First-principles data

With BEEF-vdW on rescaled rev-vdW-DF2 geometries, we obtain for Rh(100) with subsurface interstitial N (1.7 N atoms/nm², most stable site 2.15 to 4.3 Å deep) (remark: the same calculation in rev-vdW-DF2 missed its lab check on pure metals) an energy change on absorbing one nitrogen atom from NH₃ gas, leaving 3/2 H₂ in the gas phase (negative if energy is released) of 2.58 eV and an energy relative to the N adatom of 2.00 eV.